When an In atom (bonded to 4 O; 2.98 Å from the defect) at an O vacancy holding one H (charge -1; as H on metal; the missing O was bonded to 2 In and 2 Ga; nearest metals Ga at 1.8 Å, Ga at 2.3 Å, In at 2.5 Å, Zn at 3.4 Å and In at 3.5 Å) in amorphous InGaZnO4 quenched at 270 K/ps is calculated with LAK on r²SCAN geometries (remark: such values missed their lab check, which had only other elements; a learned potential made the glass; the structure isn't a minimum in HSE06; it may ionize in a larger cell; metals trap two of the electrons, and in HSE06 such forms are almost never as stable as charge +1; includes a lasting rearrangement of the glass), the ¹¹⁵In quadrupole coupling C_Q (eQV_zz/h) is 226 MHz.